Simulation summary

| formula | case | functional | remark | result |
|---|---|---|---|---|
| amorphous In-Ga-O with In:Ga = 2:1 | Ga atom (bonded to 4 O; 3.19 Å from the defect) at interstitial H (charge -1; as a hydroxyl; nearest metals Ga at 2.4 Å, In at 2.7 Å, In at 2.8 Å, Ga at 2.8 Å and In at 3.0 Å) | DFT-r2SCAN | such values missed their lab check; a learned potential made the glass; it may ionize in a larger cell; metals trap two of the electrons, and in HSE06 such forms are almost never as stable as charge +1 | C_Q(⁷¹Ga) -21.3 MHz; quadrupolar asymmetry parameter ηQ 0.66 |
| amorphous In-Ga-O with In:Ga = 3:1 | Ga atom (bonded to 4 O; 3.54 Å from the defect) at an O vacancy (charge +2; the missing O was bonded to 2 In and 1 Ga; nearest metals Ga at 2.3 Å, In at 2.5 Å, In at 2.5 Å, Ga at 2.6 Å and In at 2.9 Å) | HSE06 on r2SCAN geometries | such values missed their lab check; a learned potential made the glass | C_Q(⁷¹Ga) 12.5 MHz |
| amorphous In-Ga-O with In:Ga = 1:5 | Ga atom (with a share of the trapped electrons; neighbours O at 1.85, 1.89 and 1.91 Å; nearest metal Ga at 2.39 Å; 1.63 Å from the defect) at an O vacancy holding one H (charge -1; as H on metal; the missing O was bonded to 1 In and 2 Ga; nearest metals Ga at 1.4 Å, Ga at 1.6 Å, In at 2.4 Å, Ga at 2.9 Å and Ga at 3.4 Å) | DFT-r2SCAN | such values missed their lab check; a learned potential made the glass; metals trap two of the electrons, and in HSE06 such forms are almost never as stable as charge +1 | C_Q(⁷¹Ga) -18.8 MHz; quadrupolar asymmetry parameter ηQ 0.89 |
| non-crystalline In–Ga–Zn oxide with [In]:[Ga]:[Zn] = 1:3:6 | Ga atom (bonded to 4 O; 3.36 Å from the defect) at interstitial H (charge -1; as H on metal; nearest metals Zn at 1.6 Å, Zn at 1.8 Å, Zn at 2.6 Å, Ga at 2.9 Å and Ga at 3.4 Å) | DFT-r2SCAN | such values missed their lab check; a learned potential made the glass; usually not the lowest form at this charge; includes a lasting rearrangement of the glass | C_Q(⁷¹Ga) -10.6 MHz; quadrupolar asymmetry parameter ηQ 0.80 |
| amorphous Ga-Zn oxide (Ga:Zn = 5:1) | Ga atom (bonded to 4 O; 3.34 Å from the defect) at an O vacancy holding two H (charge 0; as two H on metals; the missing O was bonded to 2 Ga and 1 Zn; nearest metals Ga at 1.7 Å, Ga at 1.9 Å, Zn at 2.0 Å, Ga at 3.0 Å and Ga at 3.2 Å) | HSE06 on r2SCAN geometries | such values missed their lab check; a learned potential made the glass | C_Q(⁷¹Ga) 23.8 MHz |
| amorphous In-Ga-Zn oxide (In:Ga:Zn = 2:3:1) | Ga atom (bonded to 4 O; 1.84 Å from the defect) at an O vacancy with one H 5.5 Å away (charge +1; as H on metal; the missing O was bonded to 1 In and 2 Ga; the metals nearest to the vacant site are Ga at 1.8 Å, Ga at 2.1 Å, In at 2.3 Å, Ga at 2.8 Å and Ga at 3.3 Å) | HSE06 on r2SCAN geometries | such values missed their lab check; a learned potential made the glass | C_Q(⁷¹Ga) 24.2 MHz |
| amorphous Ga-Zn-O with Ga:Zn = 2:1 | Ga atom (bonded to 4 O; 2.62 Å from the defect) at interstitial H (charge +1; as a hydroxyl; nearest metals Ga at 2.4 Å, Zn at 2.4 Å, Ga at 2.6 Å, Ga at 3.1 Å and Ga at 3.3 Å) | HSE06 on r2SCAN geometries | such values missed their lab check; a learned potential made the glass | C_Q(⁷¹Ga) -13.5 MHz |
| non-crystalline In–Ga–Zn oxide with [In]:[Ga]:[Zn] = 1:2:1 | Ga atom (bonded to 4 O at 1.80 to 1.89 Å) (the higher in coupling of 2 such), defect-free, melt-quenched sample 5 | HSE06 on r2SCAN geometries | such values missed their lab check; a learned potential made the glass | C_Q(⁷¹Ga) 18.2 MHz |
| non-crystalline In–Ga–Zn oxide with [In]:[Ga]:[Zn] = 1:4:1 | Ga atom (bonded to 4 O; 3.60 Å from the defect) at interstitial H (charge -1; as a hydroxyl; nearest metals Ga at 2.2 Å, Ga at 2.7 Å, Ga at 2.7 Å, Ga at 2.8 Å and In at 3.0 Å) | HSE06 on r2SCAN geometries | such values missed their lab check; a learned potential made the glass; metals trap two of the electrons, and in HSE06 such forms are almost never as stable as charge +1; includes a lasting rearrangement of the glass; the sign means little, as η is near 1 | C_Q(⁷¹Ga) 7.9 MHz |
| amorphous In-Ga-O with In:Ga = 1:2 | Ga atom (bonded to 5 O; 3.29 Å from the defect) at interstitial H (charge +1; as a hydroxyl; nearest metals Ga at 2.5 Å, In at 2.6 Å, Ga at 2.6 Å, In at 2.7 Å and In at 2.9 Å) | HSE06 on r2SCAN geometries | such values missed their lab check; a learned potential made the glass | C_Q(⁷¹Ga) -14.4 MHz |
| non-crystalline Ga₂O₃ | Ga atom (bonded to 5 O; 3.63 Å from the defect) at an O vacancy (charge +2; the missing O was bonded to 3 Ga; nearest metals Ga at 2.1 Å, Ga at 2.2 Å, Ga at 3.0 Å, Ga at 3.1 Å and Ga at 3.3 Å) | HSE06 on r2SCAN geometries | such values missed their lab check; a learned potential made the glass; the sign means little, as η is near 1 | C_Q(⁷¹Ga) -17.9 MHz |
| amorphous In-Ga-Zn oxide (In:Ga:Zn = 3:2:1) | Ga atom (bonded to 4 O; 3.80 Å from the defect) at an O vacancy (charge 0; the missing O was bonded to 1 In, 1 Ga and 1 Zn; nearest metals Zn at 1.6 Å, Ga at 1.6 Å, In at 2.2 Å, Ga at 3.2 Å and Ga at 3.7 Å) | DFT-r2SCAN | such values missed their lab check; a learned potential made the glass | C_Q(⁷¹Ga) -17.3 MHz; quadrupolar asymmetry parameter ηQ 0.32 |
| non-crystalline In–Ga–Zn oxide with [In]:[Ga]:[Zn] = 1:3:2 | Ga atom (bonded to 4 O; 3.35 Å from the defect) at interstitial H (charge +1; as a hydroxyl; nearest metals Ga at 2.3 Å, Zn at 2.4 Å, Zn at 2.4 Å, Ga at 2.7 Å and Zn at 2.7 Å) | LAK on r2SCAN geometries | such values missed their lab check; a learned potential made the glass | C_Q(⁷¹Ga) 13.7 MHz |
| non-crystalline In–Ga–Zn oxide with [In]:[Ga]:[Zn] = 4:2:3 | Ga atom (bonded to 4 O; 3.20 Å from the defect) at an O vacancy holding one H (charge -1; as H on metal; the missing O was bonded to 2 In and 1 Ga; nearest metals In at 1.8 Å, In at 1.8 Å, Ga at 2.1 Å, In at 3.1 Å and Ga at 3.2 Å) | HSE06 on r2SCAN geometries | such values missed their lab check; a learned potential made the glass; it may ionize in a larger cell; metals trap two of the electrons, and in HSE06 such forms are almost never as stable as charge +1 | C_Q(⁷¹Ga) 16.7 MHz |
| amorphous Ga-Zn oxide (Ga:Zn = 1:1) | Ga atom (bonded to 5 O; 3.98 Å from the defect) at an O vacancy holding two H (charge +2; as one H on metal and a hydroxyl; the missing O was bonded to 2 Ga and 1 Zn; nearest metals Ga at 1.7 Å, Ga at 1.9 Å, Zn at 2.3 Å, Zn at 2.7 Å and Ga at 3.4 Å) | DFT-r2SCAN | such values missed their lab check; a learned potential made the glass | C_Q(⁷¹Ga) -22.1 MHz; quadrupolar asymmetry parameter ηQ 0.89 |
| non-crystalline In–Ga–Zn oxide with [In]:[Ga]:[Zn] = 3:1:1 | Ga atom (bonded to 5 O; to 6 O without the defect; 3.57 Å from the defect) at interstitial H (charge -1; as H on metal; nearest metals In at 1.8 Å, In at 2.2 Å, In at 2.8 Å, Ga at 3.6 Å and In at 3.6 Å) | HSE06 on r2SCAN geometries | such values missed their lab check; a learned potential made the glass; the structure isn't a minimum in HSE06; usually not the lowest form at this charge; includes a lasting rearrangement of the glass | C_Q(⁷¹Ga) -20.4 MHz |
| amorphous In-Ga-Zn oxide (In:Ga:Zn = 10:1:1) | Ga atom (bonded to 4 O; 2.57 Å from the defect) at interstitial H (charge -1; as H on metal; nearest metals In at 1.9 Å, In at 2.1 Å, Ga at 2.3 Å, Ga at 2.6 Å and In at 2.8 Å) | HSE06 on r2SCAN geometries | such values missed their lab check; a learned potential made the glass; usually not the lowest form at this charge | C_Q(⁷¹Ga) 17.6 MHz |
| amorphous Ga-Zn-O with Ga:Zn = 1:5 | Ga atom (bonded to 4 O; 3.51 Å from the defect) at an O vacancy holding one H (charge -1; as H on metal; the missing O was bonded to 4 Zn; nearest metals Zn at 1.9 Å, Zn at 2.0 Å, Zn at 2.1 Å, Zn at 2.2 Å and Zn at 3.4 Å) | LAK on r2SCAN geometries | such values missed their lab check; a learned potential made the glass; it may ionize in a larger cell; metals trap two of the electrons, and in HSE06 such forms are almost never as stable as charge +1; the sign means little, as η is near 1 | C_Q(⁷¹Ga) -11.6 MHz |
| amorphous In-Ga-O with In:Ga = 1:1 | Ga atom (neighbours O at 1.86, 1.88, 1.89, 1.97 and 1.98 Å; nearest metal Ga at 2.88 Å; 3.97 Å from the defect) at an O vacancy (charge +2; the missing O was bonded to 2 In and 1 Ga; nearest metals In at 2.1 Å, In at 2.7 Å, Ga at 3.0 Å, Ga at 3.0 Å and Ga at 3.2 Å) | DFT-r2SCAN | such values missed their lab check; a learned potential made the glass; includes a lasting rearrangement of the glass | C_Q(⁷¹Ga) 11.2 MHz; quadrupolar asymmetry parameter ηQ 0.84 |
| amorphous InGaZnO4 | Ga atom (neighbours O at 1.90, 1.90, 1.94 and 2.03 Å; H at 1.66 Å; nearest metal Ga at 2.82 Å; 1.66 Å from the defect) at an O vacancy holding one H (charge -1; as H on metal; the missing O was bonded to 2 Ga and 1 Zn; nearest metals Ga at 1.4 Å, Zn at 1.9 Å, Ga at 2.3 Å, Ga at 3.0 Å and Zn at 3.4 Å) | DFT-r2SCAN | such values missed their lab check; a learned potential made the glass; it may ionize in a larger cell; metals trap two of the electrons, and in HSE06 such forms are almost never as stable as charge +1 | C_Q(⁷¹Ga) -22.0 MHz; quadrupolar asymmetry parameter ηQ 0.75 |
| amorphous Ga-Zn-O with Ga:Zn = 1:2 | Ga atom (bonded to 4 O; 3.88 Å from the defect) at interstitial H (charge -1; as a hydroxyl; nearest metals Ga at 2.4 Å, Zn at 2.4 Å, Zn at 2.5 Å, Zn at 2.6 Å and Zn at 2.7 Å) | LAK on r2SCAN geometries | such values missed their lab check; a learned potential made the glass; metals trap two of the electrons, and in HSE06 such forms are almost never as stable as charge +1 | C_Q(⁷¹Ga) -19.6 MHz |
| amorphous In-Ga-Zn oxide (In:Ga:Zn = 4:1:1) | Ga atom (with a share of the trapped electrons; neighbours O at 1.87, 1.88 and 1.96 Å; nearest metal Zn at 2.49 Å; 1.74 Å from the defect) at an O vacancy (charge 0; the missing O was bonded to 2 In, 1 Ga and 1 Zn; nearest metals Zn at 1.7 Å, Ga at 1.7 Å, In at 2.4 Å, In at 2.4 Å and Ga at 3.3 Å) | HSE06 on r2SCAN geometries | such values missed their lab check; a learned potential made the glass | C_Q(⁷¹Ga) 22.9 MHz; quadrupolar asymmetry parameter ηQ 0.51 |